DFT results

Within PBEsol, a (110) slab of zinc blende AlAs (space group F-43m, No. 216) (film 18.1 angstroms in thickness) is found to have an ionization energy of 5.32 eV. In the lab, AlAs (F-43m) shows an ionisation energy of 6 eV.
Within PBEsol, rock salt InSe is found to have an electronic DOS in a window of about ±0.4 eV centered on the Fermi energy of 0.470 states/eV per atom.